Cd₃PrBi₂ (P3̄m1)
functional: TASK
N(E) within ~0.2 eV of EF: 0.982 states/eV per atom
spin polarization ratio near the Fermi energy: 74.93 %
largest atomic spin magnetic moment: 2.243 μB

CoIrPt₄ (Cmmm)
functional: PBEsol
D_calc: 20.09 g/cm^3
mean distance to the closest neighbouring atom: 2.666 Å
cell parameter a: 3.832 Å
b-axis lattice constant: 11.60 Å
unit-cell parameter c: 3.836 Å
average distance from the Ir site to its 12 nearest neighbors: 2.683 Å

Ba₃SrGe₂O₆ (P3̄m1), -1% isotropic strain within the (101̄0) plane
functional: rSCAN
remark: doubtful
conduction-band effective mass: 0.97 m₀

Na₂SiMoN₄ (I4̄)
functional: PET-OMat-S (machine-learned potential)
elastic stiffness c44: 64.33 GPa
ν (Hill average): 0.247
longitudinal sound velocity vl (polycrystalline): 6.573 km/s
shear sound speed (polycrystalline): 3.812 km/s
elastic-constant Debye temperature TD: 525.4 K

Al₂B₂P₃Sb (R3m)
functional: PBEsol
directional harmonic mean hole mass ⟨1/mh*⟩⁻¹: 0.304 m₀

BaNi₂Si (Pmmn)
functional: MACE-MPA-0 (machine-learned potential)
remark: without LO-TO splitting
highest Γ-point phonon frequency: 358 cm^-1

YbPd₂Pt (P4/mmm)
functional: r²SCAN+D3(BJ)-ATM
volume per atom: 16.8 Å³ per atom

Au₃Ga (Pnma)
functional: PET-OMat-S (machine-learned potential)
structural energy difference relative to the Immm form: -10.91 meV atom⁻¹

Sn4C3O (Cmmm)
functional: r²SCAN
D_calc: 7.833 g/cm^3
mean distance to the closest neighbouring atom: 2.372 Å
cell parameter a: 6.826 Å
b-axis lattice constant: 9.576 Å
unit-cell parameter c: 3.418 Å
average distance from the Sn site to its 6 nearest neighbors: 2.409 Å

rhombohedral Lu6MoO12 (R-3)
functional: MACE-MPA-0+D3(BJ) (machine-learned potential)
remark: without LO-TO splitting
highest Γ-point phonon frequency: 724 cm^-1

Pt₅Ag (P4/mmm)
functional: vdW-DF-C09
volume per atom: 15.4 Å³ per atom

Ga4Al2As3Sb3 (P3m1)
functional: PBEsol
bulk modulus B: 59 GPa

Sc₈In₂AlGa (Imm2), +4.5% isotropic strain within the (100) plane
functional: PBEsol
N(E) within ~0.4 eV of EF: 1.161 states/eV per atom
ΔE vs. the undeformed cell: 29.64 meV atom⁻¹
direction-averaged in-plane stress σip (positive for tension): 4.295 GPa

Pb₅HgSe₆ (C2/m), -1.5% isotropic strain within the (001) plane
functional: PBEsol
remark: doubtful: the gap is so narrow that the bands may be crossed or inverted
computed Eg: 0.04 eV

B6P5As (Cm), +2.25% shear strain between [001] and [010]
functional: M08-HX
computed Eg: 3.79 eV

AuPdNiGa (Pmmm)
functional: OFR2
volume per atom: 13.9 Å³ per atom

NaHSe (P2₁/m)
functional: HSE06
computed Eg: 3.50 eV

Ge₂Bi₂Se₅, isolated sheet
functional: PBEsol
VBM depth below vacuum: 5.45 eV

K₂AlF₆ (P3̄m1)
functional: SevenNet-0 (machine-learned potential)
volume per atom: 14.8 Å³ per atom

SrPb2Te3 (P-3m1)
functional: MS2
remark: doubtful: it includes the strain energy of another functional's geometry
formation energy per atom: -0.82 eV atom⁻¹

C₆H₆S₄ (P2₁)
functional: HSE06+D3
avg. 1NN shell distance (S site): 1.709 Å

GeBiSbTe4, sheet, +2.4% biaxial strain in its plane
functional: SCAN
remark: doubtful
EA: 5.26 eV

Nb₃W₄Mo (P4/mmm), under uniaxial strain of -3% in the [110] direction, other dimensions fixed
functional: r²SCAN
N(E) within ~0.2 eV of EF: 0.449 states/eV per atom
ΔE vs. the undeformed cell: 19.82 meV atom⁻¹
σ (uniaxial, tension positive): -12.75 GPa

SnCdZnSe₃ (Imm2)
functional: PBEsol
directional harmonic mean hole mass ⟨1/mh*⟩⁻¹: 0.782 m₀

Pt₂CuAl (P4/mmm)
functional: TM
volume per atom: 13.6 Å³ per atom

ordered Hg₀.₆Zn₀.₄S (R3m), -1% isotropic strain within the (112̄0) plane
functional: HSE06
computed Eg: 1.03 eV

TaW₇ (P4/mmm), +2% isotropic strain within the (100) plane
functional: N12
volume per atom: 16.3 Å³ per atom

Nb₂Re₂STe₇ (P3m1)
functional: r²SCAN+rVV10
formation energy per atom: -0.28 eV atom⁻¹

Al₆GaP₄As₃ (R3m), -0.8% isotropic strain within the (0001) plane
functional: HSE06
computed Eg: 1.71 eV

B₂SbAs (Cm)
functional: r²SCAN
directional harmonic mean hole mass ⟨1/mh*⟩⁻¹: 0.278 m₀

Cd₃MnTe₄ (R3m), in the ferromagnetic phase
functional: LDA
net spin moment: 0.62 μ_B/atom

ScCuAl4Ge2 (R-3m)
functional: PBEsol
bulk modulus B: 90 GPa